Calculated properties

Task: estimate the r2SCAN-D4/SMD//B3LYP-D4 result for aqueous W-O scission with H₂O₂ as the etching species (no O-O cleavage, WO₂(OH)-OWO₂OH cluster for WO₃) (3 additional explicit water molecules, 1 M etchant, pathway in which the metal first binds the incoming group) (remark: this method missed its lab check; includes the metal's uptake of water; the metal may hold too few waters; forms with a further bridge, which can be much lower, were left out).
Answer: ΔG(separated reactants → Int3, 25 °C) with the bond unbroken and a new metal-bound group other than H₂O -68.6 kJ mol⁻¹, G_rel of the 4th TS (H transfer, 25 °C, zero at separated reactants) -19.6 kJ mol⁻¹, Gibbs energy of the fourth intermediate relative to the separated reactants, with the bond whole and a new group other than water on the metal, 25 °C -49.6 kJ mol⁻¹, G_rel of the 5th TS (W-O bond scission, T = 25 °C, referenced to separated reactants) -30.3 kJ mol⁻¹ and Gibbs free energy of the product complex relative to the separated reactants at 25 °C -37.5 kJ mol⁻¹

Task: estimate the DLPNO-CCSD(T)/CBS//B3LYP-D4 plus ωB97M-V/SMD solvation result for the aqueous oxidation of the Si-Si bond of SiF3-SiH2PH2 (a cluster model of phosphorus-doped silicon) by H2O2 (3 additional explicit water molecules, 1 M etchant, stepwise oxidation) (remark: this method missed its lab check; in ωB97M-V/SMD it lies below a neighboring minimum, so is no barrier from that side).
Answer: Gibbs energy ΔG of transition state 2 (transfer of hydrogen) relative to the infinitely separated reactants at 25 °C 41.3 kJ mol⁻¹

Task: estimate the rev-vdW-DF2 on r2SCAN+rVV10 geometries result for the reaction Al-O + HBr → Al-Br + H-O of one molecule with one Al-O bond in Al₃O₃N (amorphous) (one representative 1.79 Å bond, attacked Al coordinated by 2 O and 2 N, leaving O by 3 Al at 119° and 139° to that bond) (remark: the same calculation in r2SCAN+rVV10 missed its lab check on reaction energies; a learned potential made the glass; other bonds change too; the search is unsure in glasses with a metal; the molecule falls apart with no barrier; includes a lasting rearrangement of the glass).
Answer: reaction energy ΔE referenced to the isolated molecule and the bare glass, negative if favorable 3.89 eV

Q: What does CCSD(T)//ωB97X-D3(BJ) give for electron-impact cracking of HfCl₃(OAc) gas to HfCl₃⁺ + OAc + 2e⁻ (remark: not checked against measurements)?
A: The thermodynamic threshold energy at 0 K is 13.59 eV.

Q: What does DFT (r2SCAN) give for diffusion of interstitial Ar in cubic ScAl [Pm-3m, No. 221] (at the highest saddle for 3D diffusion, Ar coordinated by 4 Sc and 3 Al, host Sc/Al displaced off lattice sites)?
A: The minimum Ar-Sc distance is 2.27 Å, the minimum Ar-Al distance is 2.59 Å, the off-centre distance of argon from the closest ideal scandium site (vacated) is 1.25 Å, the d(Ar–nearest vacant Al site) is 1.8 Å and the jump length λ of the argon atom is 2.38 Å.

Q: What does PBEsol ΔSCF on r2SCAN geometries give for Be on Si's site next to O on C's site in 4H-SiC [P63mc] (4H polytype, charge 0, on the C site with 4 Si at 1.88 to 1.90 Å and the Si site with 4 C at 1.88 to 1.89 Å, atom: O with 3 Si at 1.86 Å, part of the defect) (remark: such values missed their lab check)?
A: The O 1s BE shift referenced to the oxygen-on-carbon defect with charge +2 is -0.98 eV.

Q: What does DFT-PBEsol give for the band of the O-H stretch of hydrogen-bonded OH bonded to Si (one mode per cell) at the reacting site before the step O-HfCl3* + iPrOH → O-HfCl2(OiPr)* + HCl (earlier: HfCl4 binds at O-H and loses Cl as HCl) on α-cristobalite SiO2(101) with 4.9 single silanols per nm² (1.6 nm² cell)?
A: The average length of the stretching bonds is 0.985 Å.

Task: estimate the PBEsol on rescaled r2SCAN geometries result for interstitial H paired with Si substituting for Mo in cubic Mo [Im-3m, No. 229] (separated by 4.75 Å, 1 host atom adjacent to both, 4 Mo around H, 108-site supercell) (remark: not checked against measurements).
Answer: Eb (positive if bound) 0.015 eV

Task: estimate the ωB97M-V//ωB97X-D3(BJ) result for the gas-phase dissociative ionization e⁻ + Mg(OH)(Me-amd) → Mg(OH)⁺ + Me-amd + 2 e⁻ (Me-amd: N,N'-dimethylacetamidinato) (remark: not checked against measurements).
Answer: thermodynamic threshold energy at 0 K 11.69 eV

Q: What does rev-vdW-DF2 give for the band of the O-H stretch of OH bonded to Hf (one mode per cell) at the reacting site before the step O-H* + AlEt3 → O-AlEt2* + C2H6 on hydroxylated m-HfO₂(-111) surface (OH coverage: 2.3 nm⁻² terminal, 2.3 nm⁻² bridging) (cell covering 1.3 square nanometres) (remark: such values missed their lab check in r2SCAN+rVV10)?
A: The harmonic wavenumber is 3684 1/cm.

Task: estimate the optB86b-vdW on r2SCAN geometries result for lanthanum impurity atoms dissolved in orthorhombic Mo₂C [Pbcn, No. 60] (rich limits from the elemental reference phases or the onset of spontaneous vacancy formation, neglecting secondary compound phases) (remark: the same calculation in r2SCAN missed its lab check).
Answer: equilibrium activation energy Q for diffusion via Mo vacancies in the Mo-rich limit, measured from its lowest-energy site 4.62 eV and equilibrium activation energy for diffusion by the Mo vacancy mechanism, relative to its most stable site (C-rich limit) 4.34 eV

Q: What does DFT (r2SCAN) give for Fe on Ga's site with added H near the interface of amorphous SiO2 on amorphous InGaZnO4 (model 2) (4.1 Å into the amorphous InGaZnO4 from interface 1) (remark: one site in one model; includes a wider rearrangement of the stack; an unsure charge correction; not checked against measurements)?
A: The binding energy with respect to atomic H (positive = exothermic binding), q = +2 → +2 is 4.46 eV and the binding energy with respect to atomic H (positive = exothermic binding), q = +1 → +1 is 3.88 eV.

Q: What does RPBE give for a 4-atom Mn cluster on Al(111) (lowest form found, unreacted with the surface) (remark: the same calculation in r2SCAN+rVV10 missed its lab check)?
A: The island binding energy per atom with respect to well-separated adatoms (> 0 if bound) is 0.51 eV, the detachment energy of one atom to an isolated adatom is 0.60 eV and the cohesive energy per atom of the adsorbed cluster, including its bonding to the surface, vs. free atoms (positive = bound) is 2.35 eV.

Q: What does r2SCAN+rVV10 give for the band of the skeletal bend at N bonded to two C and two Ru (mixed with the antisymmetric Ru-N stretch of N bonded to two C and two Ru; the 2nd highest in wavenumber of 3 such; one mode per cell) at the reacting site after the step Ti(NMe2)4 → Ti(NMe2)3* + NMe2* on Ru(0001) covered by a quarter monolayer of hcp-hollow O in a (2×2) structure (cell covering 1.0 square nanometres) (remark: not checked against measurements; the product may have lower forms)?
A: The out-of-plane IR intensity per cell is 0.1 km/mol.

Q: What does DFT (r2SCAN) give for an O atom (bonded to 3 In; 2.67 Å from the defect) at an O vacancy with one H 2.3 Å away (charge +1; as H on metal; the missing O was bonded to 1 In, 1 Ga and 2 Zn; the metals nearest to the vacant site are Ga at 2.0 Å, Zn at 2.2 Å, Zn at 2.4 Å, In at 3.0 Å and Ga at 3.1 Å) in a-InGaZnO₄ (remark: not checked against measurements; a learned potential made the glass; without the cell's charged background, about 0.2 eV higher per unit of positive charge; with the core hole its sign may differ)?
A: The initial-state O 1s core-level shift (CLS) from the mean O binding energy in the defect-free film is -0.26 eV and the initial-state oxygen 1s core-electron binding energy minus that of the same atom without the defect is 0.03 eV.

Task: estimate the r2SCAN+rVV10 with HSE06 band edges result for a Mg_Al center in tetragonal ordered Ga₀.₅Al₀.₅Sb [P-4m2, No. 115] (ordered alloy, chemical potentials referenced to the elemental phases) (remark: not checked against measurements).
Answer: formation energy with the Fermi level at midgap 0.12 eV and defect charge state q (EF at midgap) -1 e

Q: What does r2SCAN with semicore states give for the 60 In atoms in amorphous phase of In-Ga-Zn-O with 10:1:1 cation stoichiometry (pristine, quenched model 7) (remark: such values missed their lab check, which had only other elements; a learned potential made the glass)?
A: The mean absolute C_Q(¹¹⁵In) (all sites) is 231 MHz, the mean abs(C_Q) of ¹¹⁵In (31 sites, In–O CN = 5) is 239 MHz and the mean abs(C_Q) of ¹¹⁵In (29 sites, In–O CN = 6) is 223 MHz.

Task: estimate the r2SCAN molecular dynamics result for one impact of a neutral 15 eV Ar atom on (100)-oriented silicon with 13.5 × 10¹⁴ fluorine atoms/cm² added to its bare p(2×2) asymmetric-dimer surface (normal incidence (θ = 0°), target point 0.1 Å from the highest Si atom, passing 1.30 Å from F 0.8 Å above the top and 1.50 Å from F 0.6 Å above the top, slab held at 0 K, depth below the uppermost host atom (negative values above it)) (remark: the total energy wasn't well conserved; one trajectory, not a mean).
Answer: projectile KE after 1.3 fs 15.03 eV, projectile KE after 8.9 fs 14.86 eV, projectile KE after 16.6 fs 13.31 eV, projectile KE after 26.3 fs 6.15 eV, projectile KE after 30.1 fs 2.96 eV and projectile KE after 52.3 fs 1.01 eV

Task: estimate the rev-vdW-DF2 on r2SCAN+rVV10 geometries result for the reaction Si-H + HCl → Si-Cl + H2 of one molecule with one Si-H bond in hydrogenated amorphous silicon carbonitride (SiCN:H) with 21% H (modelled as Si46N32C26H28) (at one 1.49 Å bond picked for a low transition state and for a low product, with the attacked Si bonded to 1 H, 2 N and 1 C, and the leaving H to 1 Si) (remark: barely checked against measurements; the glass is a bond-switching model; this glass's gap and easiest reactions may be those of defects; probably about 0.2 eV too low, to judge by coupled cluster on molecules).
Answer: TS energy (relative to the isolated molecule and bare glass) 0.77 eV and activation energy relative to the molecule's lowest-energy state next to the bond 0.95 eV

Q: What does RPBE give for Mg diffusion along the coincidence interface of Cu(111) with bcc Ta(110) (matched at 14:10 surface cells, rotated by 10.2°, Ta strained by 3.1% and -2.7%) (remark: the same calculation in r2SCAN missed its lab check; an idealized interface)?
A: The total activation energy for diffusion along [-101] is 1.44 eV, the total activation energy for diffusion along [1-21] is 1.44 eV, the activation energy difference relative to bulk diffusion, along the easiest direction is -0.10 eV and the Ea,gb(min) − Ea,bulk + ΔE_seg is -0.26 eV.

Task: estimate the harmonic transition-state theory on r2SCAN+rVV10//rev-vdW-DF2 result for the reaction Rh(CH2CHCHCH2)(Cp)* → Rh(CH2CHCHCH)(Cp)* + H* on Rh(111) precovered with 5.7 NH per nm² (1.57 nm² cell) (remark: the same calculation in rev-vdW-DF2 missed its lab check on clean surfaces' barriers; an adsorbate's ring lies on the surface, and has nearly left its metal; an adsorbed state may be short-lived; the slab's lower magnetic state isn't used; may be too fast, as any rise to the separated fragments isn't counted).
Answer: log10 of the forward rate constant in s⁻¹ at 200 °C 5.3, log10 of the forward rate constant in s⁻¹ at 300 °C 6.7 and log10 of the forward rate constant in s⁻¹ at 400 °C 7.6

Task: estimate the PBE0-D3(BJ)/SMD//B3LYP-D4 result for the aqueous cleavage of the Al-N bond of Al(OH)2(H2O)-NHAl(OH)2(H2O) (a cluster model of AlN) by H2SO4 (3 further explicit waters, etchant at 1 mol/L, its parts already together, a path on which the metal first binds the new group) (remark: this method missed its lab check; the change with temperature is unreliable; the metal has fewer neighbors than in many solids, so may react far more easily than its film; the metal may hold too few waters; ωB97M-V's barriers on metals are below measured ones; forms with a further bridge, which can be much lower, were left out).
Answer: log10(k_Eyring/s⁻¹) per bond at 80 °C with 1 mol/L pre-associated etchant 3.1 and log10(k_Eyring/s⁻¹) per bond at 160 °C with 1 mol/L pre-associated etchant 5.0

Task: estimate the RPBE//rev-vdW-DF2 result for Al(CH₃)₂ at Al-terminated ZrAl₃(110) (D0₂₃ phase) (remark: the same calculation in rev-vdW-DF2 missed its lab check; some starts fell apart, so it may be short-lived).
Answer: ΔEf (vs. Al(s), CH₄(g), H₂(g)) 1.11 eV

Task: estimate the RPBE ΔSCF on r2SCAN+rVV10 geometries result for a surface Ta atom (bonded to 10 Ta, and to 2 C and Mo of the adsorbate; 0.1 Å above the adsorbate-free surface's top heavy atom) beside the adsorbed product of the step Mo(CO)6 → Mo(CO)5* + CO* on pristine tantalum (110) substrate (at a coverage of 0.81/nm²) (remark: its lab check passed, but had no case like this; the product may have lower forms).
Answer: BE(Ta 4f7/2) relative to the Fermi edge with single-line experimental calibration 22.28 eV and ΔEB(Ta 4f7/2) relative to the substrate line 0.71 eV

Q: What does r2SCAN+rVV10 give for Sn_3 on single-layer MoTe₂ (most stable of the structures adsorbed flat)?
A: The shortest Sn-Sn bond length in the cluster is 3.00 Å, the nearest-neighbor distance to a surface Te atom is 2.88 Å, the cluster net charge from Bader analysis is 0.17 e, the net spin magnetization of the cluster by Hirshfeld partitioning is 0.0 μ_B and the cluster/support interaction energy with the isolated cluster kept at its adsorbed geometry (positive for attraction) is 1.61 eV.

Q: What does BEEF-vdW on rev-vdW-DF2 geometries give for an ordered monolayer of the amine C8H19N (R-NH2 → RNH2*, R = octyl) on uncoated AlN(10-10) substrate (packing density 3.24 molecules/nm², 1 per supercell) (remark: not checked against measurements; protons moved, so the layer isn't quite the equation's product)?
A: The monolayer formation energy per molecule from the uncoated substrate and the vapor (negative values favorable) is -2.78 eV.

Q: What does r2SCAN + Landauer transport give for Cu-decorated Σ5 (310)[001] symmetric tilt GB in face-centred cubic Ir (substituted for Ir, areal solute concentration 1.07 atoms/nm²) (remark: this method missed its lab check on pure metals' clean boundaries; may not be converged)?
A: The solute contribution to the specific grain boundary resistance is -0.005 fΩ m², the RA is 0.784 fΩ m², the ⟨R⟩, average electron reflection probability is 61.6 % and the Landauer conductance per unit area is 0.7852 ×10¹⁵ S/m².

Task: estimate the DD-RSH-CAM result for Fe on Ge's site in rutile GeO2 [P42/mnm] (remark: this method missed its lab check on levels).
Answer: ZPL energy for electron capture by the 0 charge state 4.30 eV, dFC (electron capture, initial charge state 0) 0.91 eV, average phonon energy ⟨ħω⟩ for electron trapping at a defect of charge 0 85 meV, lower bound on the Huang–Rhys factor S for electron capture in charge state 0 10.6, classical activation energy for non-radiative electron capture by a centre of charge 0 3.17 eV and photoluminescence peak energy for radiative recombination of a conduction-band electron with the defect in charge state 0 3.39 eV

Q: What does DD-RSH-CAM give for a Feᵢ center in sphalerite (ZnS)?
A: The nearest-neighbour Fe–S distance, charge state +3 is 2.27 Å, the nearest-neighbour Fe–S distance, charge state +2 is 2.34 Å and the nearest-neighbour Fe–S distance, charge state +1 is 2.38 Å.

Task: estimate the PBEsol ΔSCF on HSE06+D3(BJ) geometries result for an Al atom (bonded to 4 O at 1.68 to 1.84 Å; 1.7 Å from the defect's centre; 2.4 Å into the amorphous Al2O3 from the interface) at an O dangling bond (backed by two Al) (charge -1; 1.5 Å into the amorphous Al2O3 from the interface) in a stack of a-Al₂O₃/ML-WSe₂ (remark: atoms' shifts narrowly missed their lab check; one small model of the interface; the frozen core made Al's shifts 12% off in test molecules).
Answer: aluminum 2p binding energy minus its average over the interior of the amorphous Al₂O₃ lacking the defect -0.73 eV, Al 2p binding energy shift due to initial-state effects, relative to the line averaged over the interior of the amorphous Al₂O₃ before the defect is introduced -0.76 eV and core-hole screening part of the aluminum 2p XPS peak shift from the mean position inside the defect-free amorphous Al₂O₃ layer 0.03 eV

Task: estimate the LAK on r2SCAN geometries result for an O atom (bonded to 3 In; 2.61 Å from the defect) at interstitial H (charge +1; as a hydroxyl; nearest metals In at 2.6 Å, In at 2.7 Å, In at 2.7 Å, In at 2.8 Å and In at 2.8 Å) in amorphous In-Zn oxide (In:Zn = 5:1) (remark: such values missed their lab check; a learned potential made the glass).
Answer: ¹⁷O quadrupole coupling constant (C_Q) 4.34 MHz

Task: estimate the r2SCAN+rVV10 result for ZrCl₄ adsorbed on bare tetragonal SrTiO₃(001) with SrO termination (molecular adsorption, coverage 0.83 nm⁻²) (remark: the real surface's reconstruction is left out; a bond of the surface opens).
Answer: net QTAIM charge of the adsorbate -0.47 e and E_vac(after adsorption) − E_vac(before adsorption) 1.94 eV